Relaxed structures from a DFT study of adsorbed atomic H on the (110) surface of W (Im-3m); unreconstructed, with the step along [1-11], on the vicinal (5 4 -1) surface with terraces 11.6 Å wide, one H per 8.2 Å of step

They can include metastable forms, forms that only their symmetry keeps from distorting, and reference structures, such as a clean host or a free molecule. Many lattices were held, and may come from another functional.

A slab (1 H and 69 W atoms), relaxed in PBEsol with the first 33 atoms held:
70
Lattice="8.2008 0 0 0 11.8105 0 0 0 24.7" pbc="T T F"
W 0.911 7.592 5.492
W 3.645 7.592 5.492
W 6.378 7.592 5.492
W 1.822 10.123 5.979
W 4.556 10.123 5.979
W 7.29 10.123 5.979
W 0 0.844 6.466
W 2.734 0.844 6.466
W 5.467 0.844 6.466
W 0.911 3.374 6.954
W 3.645 3.374 6.954
W 6.378 3.374 6.954
W 1.822 5.905 7.441
W 4.556 5.905 7.441
W 7.29 5.905 7.441
W 0 8.436 7.928
W 2.734 8.436 7.928
W 5.467 8.436 7.928
W 0.911 10.967 8.415
W 3.645 10.967 8.415
W 6.378 10.967 8.415
W 1.822 1.687 8.902
W 4.556 1.687 8.902
W 7.29 1.687 8.902
W 0 4.218 9.389
W 2.734 4.218 9.389
W 5.467 4.218 9.389
W 0.911 6.749 9.876
W 3.645 6.749 9.876
W 6.378 6.749 9.876
W 1.822 9.28 10.363
W 4.556 9.28 10.363
W 7.29 9.28 10.363
W 0.002 -0.001 10.842
W 2.735 0 10.842
W 5.469 0 10.841
W 0.9 2.541 11.317
W 3.635 2.54 11.317
W 6.368 2.539 11.316
W 1.786 5.084 11.846
W 4.521 5.085 11.845
W 7.256 5.085 11.845
W 2.698 7.6 12.326
W 5.433 7.601 12.328
W 8.164 7.6 12.331
W 0.903 10.123 12.796
W 3.637 10.121 12.793
W 6.367 10.121 12.792
W 1.824 0.84 13.269
W 4.556 0.838 13.271
W 7.291 0.837 13.268
W 2.713 3.377 13.754
W 5.448 3.37 13.752
W 8.18 3.374 13.756
W 0.891 5.912 14.321
W 3.622 5.926 14.303
W 6.341 5.918 14.306
W 4.559 8.45 14.671
W 1.833 8.467 14.682
W 7.278 8.452 14.693
W 2.72 10.98 15.159
W 5.455 10.973 15.159
W 8.194 10.986 15.161
W 0.945 1.657 15.619
W 3.678 1.659 15.618
W 6.41 1.654 15.615
H 0.528 7.412 15.617
W 1.87 4.113 16.035
W 4.601 4.119 16.026
W 7.329 4.105 16.034

A slab (1 H and 69 W atoms), relaxed in PBEsol with the first 33 atoms held:
70
Lattice="8.2008 0 0 0 11.8105 0 0 0 24.7" pbc="T T F"
W 0.911 7.592 5.492
W 3.645 7.592 5.492
W 6.378 7.592 5.492
W 1.822 10.123 5.979
W 4.556 10.123 5.979
W 7.29 10.123 5.979
W 0 0.844 6.466
W 2.734 0.844 6.466
W 5.467 0.844 6.466
W 0.911 3.374 6.954
W 3.645 3.374 6.954
W 6.378 3.374 6.954
W 1.822 5.905 7.441
W 4.556 5.905 7.441
W 7.29 5.905 7.441
W 0 8.436 7.928
W 2.734 8.436 7.928
W 5.467 8.436 7.928
W 0.911 10.967 8.415
W 3.645 10.967 8.415
W 6.378 10.967 8.415
W 1.822 1.687 8.902
W 4.556 1.687 8.902
W 7.29 1.687 8.902
W 0 4.218 9.389
W 2.734 4.218 9.389
W 5.467 4.218 9.389
W 0.911 6.749 9.876
W 3.645 6.749 9.876
W 6.378 6.749 9.876
W 1.822 9.28 10.363
W 4.556 9.28 10.363
W 7.29 9.28 10.363
W 0.002 0.001 10.842
W 2.736 0 10.842
W 5.469 0 10.842
W 0.903 2.54 11.317
W 3.637 2.542 11.317
W 6.37 2.54 11.317
W 1.787 5.084 11.845
W 7.258 5.084 11.849
W 4.523 5.086 11.851
W 2.7 7.6 12.329
W 5.435 7.599 12.327
W 8.169 7.602 12.329
W 0.906 10.129 12.788
W 3.637 10.122 12.797
W 6.37 10.12 12.794
W 1.828 0.84 13.272
W 4.561 0.839 13.272
W 7.294 0.838 13.271
W 2.719 3.372 13.756
W 5.454 3.374 13.756
W 8.184 3.371 13.757
W 0.88 5.932 14.314
W 3.638 5.922 14.315
W 6.362 5.927 14.314
W 1.832 8.466 14.692
W 4.579 8.463 14.674
W 7.294 8.457 14.671
W 2.73 10.981 15.163
W 5.461 10.984 15.164
W 8.2 10.974 15.156
H 2.148 6.689 15.545
W 0.948 1.65 15.623
W 3.681 1.658 15.624
W 6.412 1.653 15.618
W 1.875 4.096 16.033
W 4.617 4.118 16.032
W 7.342 4.108 16.035

A slab (1 H and 69 W atoms), relaxed in PBEsol with the first 33 atoms held:
70
Lattice="8.2008 0 0 0 11.8105 0 0 0 24.7" pbc="T T F"
W 0.911 7.592 5.492
W 3.645 7.592 5.492
W 6.378 7.592 5.492
W 1.822 10.123 5.979
W 4.556 10.123 5.979
W 7.29 10.123 5.979
W 0 0.844 6.466
W 2.734 0.844 6.466
W 5.467 0.844 6.466
W 0.911 3.374 6.954
W 3.645 3.374 6.954
W 6.378 3.374 6.954
W 1.822 5.905 7.441
W 4.556 5.905 7.441
W 7.29 5.905 7.441
W 0 8.436 7.928
W 2.734 8.436 7.928
W 5.467 8.436 7.928
W 0.911 10.967 8.415
W 3.645 10.967 8.415
W 6.378 10.967 8.415
W 1.822 1.687 8.902
W 4.556 1.687 8.902
W 7.29 1.687 8.902
W 0 4.218 9.389
W 2.734 4.218 9.389
W 5.467 4.218 9.389
W 0.911 6.749 9.876
W 3.645 6.749 9.876
W 6.378 6.749 9.876
W 1.822 9.28 10.363
W 4.556 9.28 10.363
W 7.29 9.28 10.363
W 0.002 0.001 10.844
W 2.735 0.001 10.844
W 5.469 0 10.844
W 0.904 2.539 11.32
W 3.638 2.54 11.318
W 6.371 2.54 11.317
W 1.79 5.084 11.845
W 4.524 5.086 11.845
W 7.258 5.085 11.844
W 2.699 7.601 12.329
W 5.432 7.601 12.328
W 8.166 7.6 12.324
W 0.902 10.123 12.795
W 3.638 10.124 12.796
W 6.371 10.123 12.796
W 1.825 0.838 13.278
W 4.563 0.841 13.269
W 7.293 0.842 13.274
W 2.726 3.377 13.76
W 5.457 3.375 13.759
W 8.189 3.377 13.757
W 0.89 5.942 14.309
W 3.62 5.934 14.309
W 6.352 5.931 14.308
W 1.826 8.454 14.676
W 4.563 8.457 14.673
W 7.295 8.454 14.67
W 2.717 10.978 15.153
W 5.452 10.999 15.16
W 8.187 10.986 15.166
W 0.937 1.652 15.637
W 6.408 1.672 15.627
W 3.687 1.658 15.657
W 1.893 4.133 16.027
W 4.642 4.142 16.029
W 7.362 4.139 16.029
H 2.237 2.25 16.909

A slab (1 H and 69 W atoms), relaxed in PBEsol with the first 33 atoms held:
70
Lattice="8.2008 0 0 0 11.8105 0 0 0 24.7" pbc="T T F"
W 0.911 7.592 5.492
W 3.645 7.592 5.492
W 6.378 7.592 5.492
W 1.822 10.123 5.979
W 4.556 10.123 5.979
W 7.29 10.123 5.979
W 0 0.844 6.466
W 2.734 0.844 6.466
W 5.467 0.844 6.466
W 0.911 3.374 6.954
W 3.645 3.374 6.954
W 6.378 3.374 6.954
W 1.822 5.905 7.441
W 4.556 5.905 7.441
W 7.29 5.905 7.441
W 0 8.436 7.928
W 2.734 8.436 7.928
W 5.467 8.436 7.928
W 0.911 10.967 8.415
W 3.645 10.967 8.415
W 6.378 10.967 8.415
W 1.822 1.687 8.902
W 4.556 1.687 8.902
W 7.29 1.687 8.902
W 0 4.218 9.389
W 2.734 4.218 9.389
W 5.467 4.218 9.389
W 0.911 6.749 9.876
W 3.645 6.749 9.876
W 6.378 6.749 9.876
W 1.822 9.28 10.363
W 4.556 9.28 10.363
W 7.29 9.28 10.363
W 0 0.002 10.845
W 2.735 0.001 10.844
W 5.468 0 10.843
W 0.901 2.541 11.319
W 3.63 2.54 11.318
W 6.364 2.542 11.323
W 1.789 5.085 11.847
W 4.525 5.082 11.844
W 7.26 5.088 11.842
W 2.7 7.598 12.327
W 5.434 7.599 12.328
W 8.168 7.601 12.327
W 0.905 10.122 12.797
W 3.639 10.124 12.796
W 6.372 10.123 12.799
W 1.822 0.84 13.277
W 4.559 0.84 13.272
W 7.294 0.836 13.274
W 5.469 3.372 13.741
W 2.724 3.377 13.763
W 8.185 3.378 13.757
W 0.893 5.922 14.313
W 3.629 5.928 14.302
W 6.355 5.914 14.314
W 7.302 8.449 14.673
W 1.831 8.452 14.671
W 4.57 8.451 14.672
W 2.722 10.978 15.162
W 5.457 10.987 15.162
W 8.192 10.979 15.166
W 0.942 1.664 15.619
W 3.673 1.661 15.611
W 6.4 1.681 15.616
W 7.326 4.127 16.036
W 1.9 4.126 16.05
W 4.609 4.148 16.085
H 3.239 4.491 17.339

A slab (1 H and 69 W atoms), relaxed in PBEsol with the first 33 atoms held:
70
Lattice="8.2008 0 0 0 11.8105 0 0 0 24.7" pbc="T T F"
W 0.911 7.592 5.492
W 3.645 7.592 5.492
W 6.378 7.592 5.492
W 1.822 10.123 5.979
W 4.556 10.123 5.979
W 7.29 10.123 5.979
W 0 0.844 6.466
W 2.734 0.844 6.466
W 5.467 0.844 6.466
W 0.911 3.374 6.954
W 3.645 3.374 6.954
W 6.378 3.374 6.954
W 1.822 5.905 7.441
W 4.556 5.905 7.441
W 7.29 5.905 7.441
W 0 8.436 7.928
W 2.734 8.436 7.928
W 5.467 8.436 7.928
W 0.911 10.967 8.415
W 3.645 10.967 8.415
W 6.378 10.967 8.415
W 1.822 1.687 8.902
W 4.556 1.687 8.902
W 7.29 1.687 8.902
W 0 4.218 9.389
W 2.734 4.218 9.389
W 5.467 4.218 9.389
W 0.911 6.749 9.876
W 3.645 6.749 9.876
W 6.378 6.749 9.876
W 1.822 9.28 10.363
W 4.556 9.28 10.363
W 7.29 9.28 10.363
W 0 11.808 10.844
W 2.733 11.808 10.844
W 5.468 11.809 10.843
W 0.899 2.536 11.317
W 3.634 2.537 11.316
W 6.367 2.537 11.315
W 1.784 5.08 11.842
W 4.518 5.082 11.844
W 7.252 5.081 11.843
W 2.692 7.593 12.327
W 5.428 7.596 12.326
W 8.161 7.594 12.325
W 0.899 10.116 12.8
W 3.633 10.118 12.797
W 6.367 10.121 12.796
W 1.823 0.838 13.274
W 4.553 0.835 13.272
W 7.285 0.833 13.271
W 2.714 3.374 13.754
W 5.446 3.371 13.756
W 8.179 3.368 13.753
W 0.875 5.923 14.303
W 3.608 5.927 14.304
W 6.346 5.917 14.306
W 1.815 8.431 14.691
W 7.27 8.438 14.667
W 4.554 8.452 14.67
W 2.731 10.988 15.173
W 5.449 10.972 15.166
W 8.173 10.968 15.185
W 6.405 1.639 15.616
W 0.948 1.661 15.616
W 3.673 1.658 15.622
W 1.872 4.123 16.028
W 4.608 4.125 16.027
W 7.334 4.106 16.028
H 1.439 9.894 16.068
